Computed values

(110) TaN surface (space group Fm-3m), 15.5 Å slab, relaxed in a 1×1 cell, cleaved through a shared atomic plane, N-terminated face (opposite face Ta-terminated), N atom 1.65 Å below the topmost atom; r²SCAN (remark: in r2SCAN the structure is unstable, or nearly so, even before it's strained; may depend on the slab's thickness; r2SCAN probably overstates the clean faces' magnetism; the clean faces are a reconstruction, which may need heat to form; the slab may have begun to change phase, so it may depend on the thickness; the slab has begun to turn into another phase); z − z_bulk (z along the outward surface normal): -0.25 angstrom; lateral atomic relaxation from the bulk-truncated position: 0.12 angstrom; Bader effective charge Q: -1.60 e; nearest N–Ta separation: 2.073 angstrom
TiN (space group Fm-3m), close-packed A-type ledge, whose riser is a square microfacet, on the (111) face (titanium termination), single-height unreconstructed steps separated by 12.0 Å terraces on (223), energetically preferred edge termination in PBEsol at the centre of the chemical potential window, lowest coordination number 3 on N, surplus of 1.3 N atoms per period with respect to bulk and terraces, averaged over Ti sites having 3 neighbours out to 2.53 Å; GGA-PBEsol; outward displacement from the bulk position normal to the vicinal surface: -0.14 angstrom; average relative bond-length change Δd/d_bulk: -4.8 %; mean energy of the filled d states (EF set to zero): -2.62 eV
(110) HfC surface (space group Fm-3m), 16.4 Å thick slab, relaxed (1×1) surface cell, cleaved between planes 1.64 Å apart, both surfaces terminated by Hf and C, topmost C atom; r²SCAN; z − z_bulk (z along the outward surface normal): -0.06 angstrom; lateral atomic relaxation from the bulk-truncated position: 0.00 angstrom; Bader effective charge Q: -1.76 e; nearest C–Hf separation: 2.256 angstrom
(100) AlN surface (space group F-43m), relaxed 1×1 slab with N and Al terminations, thickness 19.7 Å, interlayer spacing at the cut 1.09 Å, outermost N of the N-terminated surface; r²SCAN (remark: may depend on the slab's thickness); z − z_bulk (z along the outward surface normal): -0.15 angstrom; lateral atomic relaxation from the bulk-truncated position: 0.21 angstrom; Bader effective charge Q: -1.27 e; nearest N–Al separation: 1.814 angstrom; magnetic moment on the atom: 0.97 Bohr magnetons
W (space group Im-3m), step along the [01-1] direction, of the type produced by an offcut toward (111), on the (211)-oriented surface, W atom coordinated by 8 atoms within 3.28 Å, non-reconstructed (433) vicinal with single-height steps separating terraces of width 6.4 Å; GGA-PBEsol; outward displacement from the bulk position normal to the vicinal surface: -0.16 angstrom; average relative bond-length change Δd/d_bulk: -3.1 %; mean energy of the filled d states (EF set to zero): -2.26 eV
Ru (space group P63/mmc), alternating A- and B-type close-packed steps on the (0001) surface, stepped (01-14) surface, unreconstructed, one-layer-high steps alternating between two types, terraces 4.7 Å wide, Ru coordinated 9-fold within 3.15 Å; GGA-PBEsol; outward displacement from the bulk position normal to the vicinal surface: -0.07 angstrom; average relative bond-length change Δd/d_bulk: -1.7 %; mean energy of the filled d states (EF set to zero): -2.88 eV
(111) CuBe surface (space group Pm-3m), Cu termination, Be site 0.66 Å deeper than the outermost atom, 15.4 Å slab with Be-terminated back face, cleaved at a 0.77 Å interplanar gap, geometry optimized with 1×1 periodicity; r²SCAN; z − z_bulk (z along the outward surface normal): -0.08 angstrom; lateral atomic relaxation from the bulk-truncated position: 0.00 angstrom; Bader effective charge Q: 1.39 e; nearest Be–Cu separation: 2.26 angstrom
(110) VAl3 surface (space group I4/mmm), relaxed 1×1 D0_22 slab (15.9 Å thick, cut at a 1.32 Å layer gap, Al termination opposite an V+Al termination), V+Al-terminated face, V atom 0.24 Å below the outermost atom; r²SCAN (remark: r2SCAN probably overstates the clean faces' magnetism); z − z_bulk (z along the outward surface normal): -0.09 angstrom; lateral atomic relaxation from the bulk-truncated position: 0.00 angstrom; Bader effective charge Q: 0.06 e; nearest V–Al separation: 2.567 angstrom; magnetic moment on the atom: 1.97 Bohr magnetons
(001) SiO2 surface (space group P42/mnm), Si- and O-terminated rutile-type slab, same termination on both sides, 16.0 Å thick, 1×1 relaxed cell, separation 1.33 Å across the cleavage plane, Si 1.27 Å deeper than the outermost atom; r²SCAN (remark: may depend on the slab's thickness); z − z_bulk (z along the outward surface normal): 0.19 angstrom; lateral atomic relaxation from the bulk-truncated position: 0.00 angstrom; Bader effective charge Q: 3.25 e; nearest Si–O separation: 1.768 angstrom